First-principles data

Q: What does r2SCAN+D3(BJ) give for Al₃As₂Sb in I4̄m2, No. 119 (uniaxial strain ε = +1.5% along [001])?
A: The hole mass (harmonic mean over directions) is 0.239 m_e.

Task: estimate the PBE+D3 result for Al5As4Sb in Cm.
Answer: hole mass (harmonic mean over directions) 0.379 m_e

Q: What does rSCAN give for ScHf2TaO8 in I-4 (+3% biaxial strain in the (001) plane, other dimensions held) (remark: doubtful)?
A: The hole mass (harmonic mean over directions) is 1.793 m_e.

Q: What does LAK give for ordered AlSb₀.₇₅As₀.₂₅ in P4̄3m, No. 215?
A: The hole mass (harmonic mean over directions) is 0.212 m_e.